Calculated properties

tetragonal Li₇CoN₄ (P4₂/nmc, #137) was studied in r2SCAN, where its number of electrons in occupied 3d states per Co atom equals 7.1, its centre of gravity of the occupied Co 3d states with respect to the top of the valence band equals -3.92 eV, its number of electrons in occupied 2p states per N atom equals 4.6 and its centre of gravity of the occupied N 2p states with respect to the top of the valence band equals -3.27 eV. tetragonal CsTl₂ZnF₅ (I4/mcm, #140) was studied in r2SCAN, where its number of electrons in occupied 3d states per Zn atom equals 9.9, its centre of gravity of the occupied Zn 3d states with respect to the top of the valence band equals -4.25 eV, its number of electrons in occupied 2p states per F atom equals 5.7 and its centre of gravity of the occupied F 2p states with respect to the top of the valence band equals -2.78 eV. Within r2SCAN, tetragonal Y₂Ni₂Ga₇Ge (I4mm, #107) is found to have a number of electrons in occupied 4d states per Y atom of 2.3, an EF-referenced center of mass of the occupied Y 4d partial DOS of -2.97 eV, a number of electrons in occupied 3d states per Ni atom of 8.9, an EF-referenced center of mass of the occupied Ni 3d partial DOS of -2.51 eV, a number of electrons in occupied 4s states per Ga atom of 1.1 and an EF-referenced center of mass of the occupied Ga 4s partial DOS of -6.80 eV. monoclinic MoRhPd₄ (P2/m, #10) was studied in r2SCAN, where its number of electrons in occupied 4d states per Mo atom equals 5.0, its EF-referenced center of mass of the occupied Mo 4d partial DOS equals -3.03 eV, its number of electrons in occupied 4d states per Rh atom equals 8.2, its EF-referenced center of mass of the occupied Rh 4d partial DOS equals -2.83 eV, its number of electrons in occupied 4d states per Pd atom equals 9.2 and its EF-referenced center of mass of the occupied Pd 4d partial DOS equals -3.04 eV. Within r2SCAN+rVV10, Y4SnTe2Se (P2/m) is found to have a number of electrons in occupied 5s states per Te atom of 1.6, an EF-referenced center of mass of the occupied Te 5s partial DOS of -12.67 eV, a number of electrons in occupied 5p states per Te atom of 4.6, an EF-referenced center of mass of the occupied Te 5p partial DOS of -4.31 eV, a number of electrons in occupied 4p states per Se atom of 4.6 and an EF-referenced center of mass of the occupied Se 4p partial DOS of -5.03 eV. Within r2SCAN+U+rVV10, monoclinic Tl₂CaFeCl₆ (P2₁/c, #14) is found to have a number of electrons in occupied 6s states per Tl atom of 2.0, a centre of gravity of the occupied Tl 6s states with respect to the top of the valence band of -3.32 eV, a number of electrons in occupied 6p states per Tl atom of 0.7, a number of electrons in occupied 3d states per Fe atom of 6.2, a centre of gravity of the occupied Fe 3d states with respect to the top of the valence band of -3.53 eV and a number of electrons in occupied 3p states per Cl atom of 5.6. Within r2SCAN, tetragonal Sr₂MgGa₃Ge₄ (P4̄m2, #115) is found to have a number of electrons in occupied 4p states per Ge atom of 3.2 and an EF-referenced center of mass of the occupied Ge 4p partial DOS of -3.13 eV. Within r2SCAN, tetragonal Ba₄PbF₁₀ (I4/mmm, #139) is found to have a number of electrons in occupied 2p states per F atom of 5.8 and a centre of gravity of the occupied F 2p states with respect to the top of the valence band of -1.97 eV.